First-principles data

rhombohedral BTO, manganese substituting for titanium by DD-RSH-CAM (remark: not converged with the cell's size; less sure for a partly filled d or f shell; this method missed its lab check) => (3+/2+) defect level above the top of the valence band 1.03 eV, (3+/2+) defect level below the bottom of the conduction band 4.16 eV
ordered Mg0.25Zn0.75Se (P-43m), phosphorus substituting for selenium, an ordered alloy by r2SCAN with HSE06 band edges (remark: a charge may not be stable; may be too deep; the host's gap may be too narrow; this method missed its lab check) => (2+/+) defect level above the top of the valence band 0.01 eV, (2+/+) defect level below the bottom of the conduction band 2.62 eV
MgO (Fm-3m), Ga on Mg's site next to Li on Mg's site, in its lowest form at each charge by HSE06 (remark: the pair may not be bound; not checked against measurements) => (0/2−) defect level above the top of the valence band 6.10 eV, dε(0/-2)/dP, referenced to the VBM 58 meV/GPa, pressure coefficient of the (0/-2) transition level relative to the conduction band, as depth below the CBM 7 meV/GPa
ordered AlSb0.5As0.5 (P-4m2), silver substituting for aluminum, an ordered alloy by HSE06 (remark: spin-orbit coupling matters here, and is left out; less sure for a partly filled d or f shell; a less sure level) => (0/−) defect level above the top of the valence band 0.52 eV, (0/−) defect level below the bottom of the conduction band 0.82 eV
an extra Rh atom in amorphous Ge2As3Se5, mean over cells' lowest sites by DD-PBE0 on r2SCAN geometries (remark: not checked against measurements; a learned potential made the glass; the guest binds to a flaw of the glass in some cells) => (3+/+) defect level above the top of the valence band 0.17 eV, (+/−) defect level above the top of the valence band 0.91 eV
α-aluminum oxide (R-3c), tungsten interstitial, net spin 1 μB at charge +5 and 0 μB at charge +4 by HISS (remark: one charge is never the lowest (negative U); the same atoms are lower as another defect; it has rearranged away from the named sites; an unsure charge correction; this method missed its lab check) => (5+/4+) defect level above the top of the valence band 3.40 eV, (5+/4+) defect level below the bottom of the conduction band 6.05 eV
Si on S's site in free-standing monolayer GaS by HSE06 (remark: such values missed their lab check) => (+/0) defect level above the top of the valence band 0.28 eV, (+/0) defect level below the bottom of the conduction band 2.96 eV, vacuum-referenced (+1/0) charge transition level -6.50 eV, (0/−) defect level above the top of the valence band 2.23 eV, (0/−) defect level below the bottom of the conduction band 1.00 eV, vacuum-referenced (0/-1) charge transition level -4.54 eV
β-Ga2O3 (C2/m), P on O's site, on the 4i site with 3 Ga neighbours at a mean 1.87 Å by r2SCAN with HSE06 band edges (remark: an unsure finite-size correction; the host's gap may be too narrow; this method missed its lab check) => (5+/+) defect level above the top of the valence band 2.22 eV, (5+/+) defect level below the bottom of the conduction band 1.97 eV
zinc-blende GaAs (F-43m), As on Ga's site next to interstitial H, net spin 0 μB at charge +1 and 1 μB at charge 0, in a metastable form at charge +1 by DD-r2SCAN (remark: one charge is never the lowest (negative U)) => (+/0) defect level above the top of the valence band 0.59 eV, (+/0) defect level below the bottom of the conduction band 0.76 eV
ordered Sc0.125Al0.875N (Cm), tantalum interstitial, an ordered alloy by r2SCAN with HSE06 band edges (remark: a lower state may be missing; not converged with the cell's size; spin-orbit coupling matters here, and is left out; less sure for a partly filled d or f shell; the host's gap may be too narrow) => (+/0) defect level above the top of the valence band 3.83 eV, (+/0) defect level below the bottom of the conduction band 1.52 eV, (0/−) defect level above the top of the valence band 4.47 eV, (0/−) defect level below the bottom of the conduction band 0.87 eV
Al7BN8 (Cm), iridium substituting for boron, an ordered alloy by DD-RSH-CAM (remark: spin-orbit coupling matters here, and is left out; less sure for a partly filled d or f shell) => (2+/+) defect level above the top of the valence band 1.64 eV, (2+/+) defect level below the bottom of the conduction band 4.26 eV, (+/0) defect level above the top of the valence band 2.21 eV, (+/0) defect level below the bottom of the conduction band 3.68 eV, (0/−) defect level above the top of the valence band 3.32 eV, (0/−) defect level below the bottom of the conduction band 2.57 eV
monoclinic zirconium dioxide (P21/c), lead substituting for zirconium, net spin 1 μB at charge -1 and 0 μB at charge -2 by r2SCAN (remark: one charge is never the lowest (negative U); this method missed its lab check) => (−/2−) defect level above the top of the valence band 2.22 eV, (−/2−) defect level below the bottom of the conduction band 1.93 eV
ordered In0.5Al0.5P (P-4m2), germanium substituting for phosphorus by HSE06 (remark: not checked against measurements) => (+/0) defect level above the top of the valence band 0.25 eV, (+/0) defect level below the bottom of the conduction band 2.01 eV, (0/−) defect level above the top of the valence band 0.65 eV, (0/−) defect level below the bottom of the conduction band 1.61 eV
aluminum nitride, germanium substituting for aluminum complexed with hafnium substituting for aluminum, in its lowest form at each charge by r2SCAN (remark: not checked against measurements) => (0/−) defect level above the top of the valence band 4.13 eV, dε(0/-1)/dP, referenced to the VBM 6 meV/GPa, pressure coefficient of the (0/-1) transition level relative to the conduction band, as depth below the CBM 36 meV/GPa
gallium nitride, germanium substituting for gallium complexed with lithium substituting for gallium, net spin 2 μB at charge +1 and 1 μB at charge 0 by HSE06 => (+/0) defect level above the top of the valence band 0.25 eV, (+/0) defect level below the bottom of the conduction band 2.97 eV
cubic yttria (Ia-3), germanium substituting for yttrium complexed with germanium substituting for yttrium, in its lowest form at each charge by DD-r2SCAN (remark: its two charges lie on unlike sites or axes; not checked against measurements) => (2+/0) defect level above the top of the valence band 4.20 eV, dε(+2/0)/dP, referenced to the VBM 47 meV/GPa, pressure coefficient of the (+2/0) transition level relative to the conduction band, as depth below the CBM -17 meV/GPa
LiNbO3-type lithium tantalate, silver substituting for lithium by DD-RSH-CAM (remark: less sure for a partly filled d or f shell; a charge may not be stable) => (2+/+) defect level above the top of the valence band 2.10 eV, (2+/+) defect level below the bottom of the conduction band 4.45 eV, (+/0) defect level above the top of the valence band 2.25 eV, (+/0) defect level below the bottom of the conduction band 4.29 eV
HfSiO4 (I41/amd), Ni on Hf's site, in its lowest form at each charge by r2SCAN (remark: one charge would lose its carrier to a band; not checked against measurements) => (0/−) defect level above the top of the valence band -0.44 eV, dε(0/-1)/dP, referenced to the VBM -24 meV/GPa, pressure coefficient of the (0/-1) transition level relative to the conduction band, as depth below the CBM 48 meV/GPa
one Pt interstitial in FSG (SiOF) with 7% F, mean over cells' lowest sites by r2SCAN (remark: not checked against measurements; the glass is a bond-switching model) => (2+/+) defect level above the top of the valence band 0.95 eV, (+/0) defect level above the top of the valence band 2.30 eV, (0/−) defect level above the top of the valence band 4.94 eV
ZrSiO4 (I41/amd), F on O's site next to a vacancy of O, in its lowest form at each charge by r2SCAN (remark: its two charges lie on unlike sites or axes; not checked against measurements) => (+/−) defect level above the top of the valence band 4.59 eV, dε(+1/-1)/dP, referenced to the VBM 8 meV/GPa, pressure coefficient of the (+1/-1) transition level relative to the conduction band, as depth below the CBM 19 meV/GPa
ordered In0.75Al0.25As (P-43m), silver interstitial, an ordered alloy by DD-RSH-CAM + a hydrogenic model with r2SCAN's band mass (remark: a lower state may be missing; spin-orbit coupling matters here, and is left out; less sure for a partly filled d or f shell; this method missed its lab check) => (+/0) defect level above the top of the valence band 1.15 eV, (+/0) defect level below the bottom of the conduction band 0.00 eV
rhombohedral bismuth(III) selenide, nitrogen substituting for selenium, on the 6c site with 3 Bi neighbours at a mean 2.85 Å by HSE06 (remark: spin-orbit coupling matters here, and is left out; a charge may not be stable; an unsure finite-size correction; this method missed its lab check) => (5+/−) defect level above the top of the valence band 0.07 eV, (5+/−) defect level below the bottom of the conduction band 0.77 eV
paratellurite (tellurium dioxide), silver substituting for tellurium by G0W0 from r2SCAN + r2SCAN relaxation energies (remark: less sure for a partly filled d or f shell; the host's gap may be too narrow; a doubtful quasiparticle; not converged with the cell's size; not checked against measurements) => (+/−) defect level above the top of the valence band 1.30 eV
silicon, gold at a substitutional site complexed with nitrogen at a substitutional site, net spin 1 μB at charge +1 and 2 μB at charge 0 by DD-r2SCAN (remark: the spin is unsure) => (+/0) defect level above the top of the valence band 0.17 eV, (+/0) defect level below the bottom of the conduction band 0.98 eV
rutile germania (P42/mnm), scandium substituting for germanium, in its lowest form at each charge by HSEsol (remark: not checked against measurements) => (0/−) defect level above the top of the valence band 0.16 eV, dε(0/-1)/dP, referenced to the VBM -3 meV/GPa, pressure coefficient of the (0/-1) transition level relative to the conduction band, as depth below the CBM 55 meV/GPa
interstitially incorporated Ru in amorphous Ge2As3Se5, mean over cells' lowest sites by PBEsol on r2SCAN geometries (remark: not checked against measurements; a learned potential made the glass; the guest binds to a flaw of the glass in some cells; charge or spin leaves the guest in some cells) => (0/−) defect level above the top of the valence band 0.80 eV
ordered PbZr0.5Ti0.5O3 (R3m), iridium substituting for lead, on the 3a site with 9 O neighbours at a mean 2.77 Å by DD-RSH-CAM (remark: a lower state may be missing; spin-orbit coupling matters here, and is left out; less sure for a partly filled d or f shell) => (4+/2+) defect level above the top of the valence band 0.51 eV, (4+/2+) defect level below the bottom of the conduction band 3.90 eV, (2+/+) defect level above the top of the valence band 1.53 eV, (2+/+) defect level below the bottom of the conduction band 2.88 eV, (+/0) defect level above the top of the valence band 1.81 eV, (+/0) defect level below the bottom of the conduction band 2.60 eV
gallium phosphide, molybdenum substituting for gallium, net spin 1 μB at charge 0 and 0 μB at charge -1 by r2SCAN (remark: this method missed its lab check) => (0/−) defect level above the top of the valence band 1.14 eV, (0/−) defect level below the bottom of the conduction band 0.70 eV
monoclinic hafnia (P21/c), fluorine substituting for oxygen complexed with lutetium substituting for hafnium, on the O site with 3 Hf neighbours at a mean 2.08 Å, net spin 0 μB at charge 0 and 1 μB at charge -1 by HISS (remark: depends on the cell's size; this method missed its lab check) => (0/−) defect level above the top of the valence band 6.43 eV, (0/−) defect level below the bottom of the conduction band 0.15 eV
Nb_Te in free-standing monolayer 2H-MoTe2 by rev-vdW-DF2 (remark: such values missed their lab check) => (−/2−) defect level above the top of the valence band 1.74 eV, (−/2−) defect level below the bottom of the conduction band -0.64 eV, vacuum-referenced (-1/-2) charge transition level -3.34 eV
low quartz (silica), vacant silicon site complexed with a hydrogen interstitial, net spin 1 μB at charge 0 and 0 μB at charge -1, in a metastable form at charge 0 and -1 by HSE06 => (0/−) defect level above the top of the valence band 2.90 eV, (0/−) defect level below the bottom of the conduction band 4.92 eV
CuAu-ordered Ga0.5Al0.5As, barium substituting for aluminum, an ordered alloy by HSE06 (remark: not checked against measurements) => (+/0) defect level above the top of the valence band 0.27 eV, (+/0) defect level below the bottom of the conduction band 1.58 eV, (0/−) defect level above the top of the valence band 0.75 eV, (0/−) defect level below the bottom of the conduction band 1.10 eV